Calculations on Cd4Mg2S5Te (space group P3m1) with PET-MAD-S 1.6+D3(BJ) (machine-learned potential) yield an elastic constant C44 of 14.39 GPa, a Poisson's ratio (Hill average) of 0.367, a longitudinal speed of sound in a polycrystal of 4.292 km/s, a transverse speed of sound in a polycrystal of 1.969 km/s and an elastic Debye temperature of 224.2 K.

Calculations on platinum (Pt) with DFT-PBE yield an elastic constant C44 of 63.76 GPa, a Poisson's ratio (Hill average) of 0.398, a longitudinal speed of sound in a polycrystal of 3.945 km/s, a transverse speed of sound in a polycrystal of 1.623 km/s and an elastic Debye temperature of 218.8 K. In the lab, Pt (Fm-3m) shows a C44 of 76.5 GPa (fcc), a Poisson's ratio of 0.39 (298 K, annealed), a longitudinal speed of sound of 3.96 km/s (polycrystal, 293 K), a transverse speed of sound of 1730 m/s (293 K) and a Debye temperature of 230 K (fcc).

With SevenNet-0 (machine-learned potential), we obtain for LaBiSc2O6 (space group P-3m1) an elastic constant C44 of 63.86 GPa.

With SevenNet-0 (machine-learned potential), we obtain for Ca2LaSiP (space group P4mm) an elastic constant C44 of 3.61 GPa, a Poisson's ratio (Hill average) of 0.395, a longitudinal speed of sound in a polycrystal of 4.020 km/s, a transverse speed of sound in a polycrystal of 1.673 km/s and an elastic Debye temperature of 176.2 K.